Simulation summary

The band of the antisymmetric stretch of H bonded to two B (one mode per cell) at the reacting site after the step N-H* + B2H6 → N-B2H5* + H2 on β-Si3N4(0001) with 6.0 NH2 and 6.0 NH per nm² (1.5 nm² cell) was studied in rev-vdW-DF2 (remark: not checked against measurements; the product may have lower forms), where its integrated IR absorption intensity per cell, polarised along the surface normal equals 1.4 km/mol.
The band of the Si-O stretch of OH bonded to Si (mixed with the motion of the slab's own bonds; the 3rd highest in wavenumber of 3 such; one mode per cell) at the reacting site after the step O-H* + HfCl4 → O-HfCl3* + HCl on α-quartz SiO2(10-10) covered with vicinal silanols at a density of 7.6 nm⁻² (cell covering 1.3 square nanometres) was studied in DFT-PBEsol (remark: not checked against measurements; the product may have lower forms), where its integrated IR absorption intensity per cell, polarised along the surface normal equals 3.6 km/mol.
Within r2SCAN+rVV10, the band of the Al-O stretch of OH bonded to two Al (mixed with the Al-O stretch of OH bonded to two Al and Ti; the lower in wavenumber of 2 such; one mode per cell) at the reacting site after the step O-SiMe3* + TiCl4 → O-TiCl3* + SiMe3Cl (earlier: SiMe3(NMe2) binds at O-H and loses NMe2 as HNMe2) on hydroxyl-covered (0001) face of alpha-Al2O3 with 15.3 bridged OH groups/nm² (cell covering 1.4 square nanometres) (remark: not checked against measurements; the product may have lower forms; less sure, as it couples to atoms that were held) is found to have an integrated IR absorption intensity per cell, polarised along the surface normal of 0.4 km/mol.
The band of the Si-C stretch of CH3 bonded to Si (one mode per cell) at the reacting site before the step F* + SiMe3* → SiMe3F (earlier: SiMe3F dissociates at its bond to F) on Mo(110) (clean) (cell covering 1.1 square nanometres) was studied in rev-vdW-DF2 (remark: not checked against measurements), where its integrated IR absorption intensity per cell, polarised along the surface normal equals 2.1 km/mol.
Within DFT-PBEsol, the band of the Ga-O stretch of OH bonded to Ga and Mo (one mode per cell) at the reacting site before the step O-H* + O-MoO2Cl* → (O)2MoO2* + HCl (earlier: MoO2Cl2 binds at O-H and loses Cl as HCl) on a-InGaZnO4 with 6.9 surface OH sites per nm² (cell covering 1.2 square nanometres) (remark: not checked against measurements; one small patch, and a learned potential made the glass) is found to have an integrated IR absorption intensity per cell, polarised along the surface normal of 17 km/mol.
The band of the scissor of SiH2 bonded to Cl and Ge (one mode per cell) at the reacting site after the step SiH2Cl2(g) → SiH2Cl* + Cl* (at two bonded surface atoms (bare Si and bare Ge)) on Si(110) slab with H atoms on the remaining surface sites (cell covering 1.3 square nanometres) was studied in DFT-PBEsol (remark: not checked against measurements; the product may have lower forms; rough, from few k-points), where its in-plane infrared intensity Ix + Iy per cell equals 170 km/mol.
The band of the rock of CH3 bonded to N (the 2nd highest in wavenumber of 3 such; one mode per cell) at the reacting site after the step SiMe3* → SiMe2* + Me* (earlier: SiMe3(NMe2) dissociates at its bond to NMe2) on bare Ru(0001) (1.0 nm² cell) was studied in rev-vdW-DF2 (remark: not checked against measurements; the product may have lower forms), where its integrated IR absorption intensity per cell, polarised along the surface normal equals 0.0 km/mol.
The band of the symmetric Hf-N stretch of N bonded to two C and Hf (mixed with the rock of CH3 bonded to N; symmetric N-C stretch of CH3 bonded to N; one mode per cell) at the reacting site after the step Ge-H* + Hf(NMe2)4 → Ge-Hf(NMe2)3* + HNMe2 on Ge(111) with 100% of its topmost atoms present as Ge–H (one H each) (cell covering 1.2 square nanometres) was studied in DFT-PBEsol (remark: not checked against measurements; the product may have lower forms), where its integrated IR absorption intensity per cell, polarised along the surface normal equals 1.5 km/mol.
Within rev-vdW-DF2, the band of the O-H stretch of OH bonded to Hf (one mode per cell) at the reacting site before the step O-H* + TiCl4 → O-TiCl3* + HCl on hydroxylated monoclinic HfO2(-111), with 2.3 terminal OH and 2.3 bridging OH per nm² (1.3 nm² cell) (remark: not checked against measurements) is found to have an integrated IR absorption intensity per cell, polarised along the surface normal of 12 km/mol.
Within DFT-PBEsol, the band of the Mo-Cl stretch of Cl bonded to Mo (one mode per cell) at the reacting site before the step MoO2Cl* → MoO2* + Cl* (earlier: MoO2Cl2 dissociates at its bond to Cl) on W(110) (clean) (cell covering 1.1 square nanometres) (remark: not checked against measurements; other bonds also changed, which the equation doesn't show) is found to have an integrated IR absorption intensity per cell, polarised along the surface normal of 34 km/mol.
The band of the Ga-N stretch of N bonded to three Ga and Hf (one mode per cell) at the reacting site after the step Hf(NMe2)4 → Hf(NMe2)3* + NMe2* on bare GaN(10-10) (cell covering 1.0 square nanometres) was studied in DFT-PBEsol (remark: not checked against measurements; the product may have lower forms), where its integrated IR absorption intensity per cell, polarised along the surface normal equals 44 km/mol.